Simulation summary

Formula & Symmetry & Case & Functional & Remark & Result & experiment \\
\hline
kagome FeGe & - & +0.8% uniaxial strain along [11-20] & rMS-RPBEl & - & density of states within about 0.2 eV of the Fermi level 0.648 states/eV per atom; spin polarisation near the Fermi level -39.81 %; largest spin moment on one atom 1.546 μB & unstrained FeGe (hexagonal, P6/mmm): ordered moment = 1.7 μB (for Fe, neutron diffraction) \\
Hf2CAs & P63/mmc, No. 194 & - & HSE06 & - & theoretical band gap 0.00 eV & - \\
Mo2ZrSiC4 & P3m1, No. 156 & +1% biaxial strain in the (11-20) plane & PBEsol & - & density of states within about 0.2 eV of the Fermi level 0.336 states/eV per atom; energy relative to the unstrained cell 1.972 meV/atom; mean in-plane stress, positive in tension 2.688 GPa & - \\
C13H11Br2N2Sb & Cm, No. 8 & +2% biaxial strain in the (001) plane, other dimensions held & PBEsol & doubtful & hole mass (harmonic mean over directions) 8.078 m_e & - \\
TaIrNi2 & P4/mmm & on the lattice of TaCoNi2 & r2SCAN & - & elastic constant C13 292.4 GPa; elastic constant C33 549.9 GPa; elastic constant C44 214.3 GPa; largest spin moment on one atom 0.000 μB; Poisson's ratio (Hill average) 0.311; longitudinal speed of sound in a polycrystal 6.160 km/s & - \\
Ti3Mo5 & P4/mmm & +1.2% biaxial strain in the (110) plane & LDA & - & density of states within about 0.2 eV of the Fermi level 1.075 states/eV per atom & - \\
TlNaGeF6 & F-43m, No. 216 & - & PBEsol & - & lowest optical phonon at the zone centre (negative if imaginary) 65.92 cm⁻¹; mean electronic relative permittivity 2.344; long-wavelength refractive index (mean over directions) 1.531; birefringence (extraordinary less ordinary index) 0.000 & - \\
Zn3Pt2Sr & C2/m, No. 12 & - & r2SCAN & - & formation energy -0.64 eV/atom & - \\
Al2Fe7 & P-3m1, No. 164 & - & MEAM (force field) & - & lowest optical phonon at the zone centre (negative if imaginary) 105.4 cm⁻¹ & - \\
PtPdFeMg & Pmm2, No. 25 & - & PET-OMat-S (machine-learned potential) & - & bulk modulus 139 GPa & - \\
HfMoW2Si4 & Pmmm & - & r2SCAN & - & formation energy 0.03 eV/atom & - \\
Al5PSb4 & R3m & +0.5% biaxial strain in the (0001) plane & PBEsol & doubtful: the gap is so narrow that the bands may be inverted & hole mass (harmonic mean over directions) 0.188 m_e & - \\
CsErCdSe3 & Cmcm & - & PBEsol & doubtful: the gap is so narrow that the bands may be crossed or inverted & theoretical band gap 0.07 eV & - \\
Ta2PdNiSi4 & Pm & - & PET-OMat-S (machine-learned potential) & - & volume 14.8 Å³/atom & - \\
SnAl2ZnN4 & Pm, No. 6 & Pm order with 46% unlike pairs & r²SCAN+D3(BJ) & - & volume 11.8 Å³/atom & - \\
GaIn5N5As & Cm, No. 8 & +2% biaxial strain in the (001) plane, other dimensions held & PBEsol & - & density of states within about 0.4 eV of the Fermi level 0.077 states/eV per atom; energy relative to the unstrained cell 9.962 meV/atom; mean in-plane stress, positive in tension 4.818 GPa & - \\
IrCo3Li4Te8 & R-3m, No. 166 & - & r2SCAN & - & volume 26.2 Å³/atom & - \\
Pb3Si3N8 & P-6 & on the lattice of Ge3Si3N8 & r²SCAN0 & - & theoretical smallest direct gap 2.328 eV & - \\
PtSnTiS6 & P-31c, No. 163 & - & r²SCAN+rVV10 & - & volume 21.1 Å³/atom & - \\
Mo2W2S5Te3 & P3m1, No. 156 & - & rev-vdW-DF2 & - & formation energy -0.63 eV/atom & - \\
Ru2La3Ge3 & C2/m, No. 12 & -1% biaxial strain in the (010) plane & r²SCAN+D3(BJ) & - & density of states within about 0.2 eV of the Fermi level 0.494 states/eV per atom; energy relative to the unstrained cell 2.097 meV/atom; mean in-plane stress, positive in tension -1.472 GPa & - \\
Hf4Se7Te & P3m1 & -4.5% biaxial strain in the (0001) plane & r²SCAN+D3(BJ) & - & lattice constant a 3.604 Å; lattice constant c 25.66 Å; density 8.021 g/cm³; mean distance to the nearest neighbour 2.650 Å; shortest distance from Se to its first shell of neighbours 2.612 Å; longest distance from Se to its first shell of neighbours 2.640 Å & - \\
Rb3NaAu2As2 & Pm & - & PBEsol+D3(BJ) & - & mean electron effective mass 0.31 m_e & - \\
Mo4SSe6Te & Cm & - & GFN1-xTB (tight binding) & doubtful: it relaxed to a cell whose proportions differ from the given one's by over 8% & theoretical smallest direct gap 1.130 eV & - \\